Calculated properties

Calculations on an interstitial P atom (P$_{\mathrm{i}}$) in Mg$_3$HgTe$_4$ (space group P$\bar{4}$3m) with r²SCAN+rVV10, against HSE06's band edges yield a defect acceptor level above the valence band edge of 1.28 eV. With r²SCANh, we obtain for LuMg$_{24}$Al$_{15}$N$_{32}$ (space group P1) a calculated E$_{gap}$ with SO coupling of 3.97 eV, a crystallographic density D$_x$ of 3.40 g cm⁻³ and a signed distance to the hull of all other phases (positive above) of 127 meV atom⁻¹.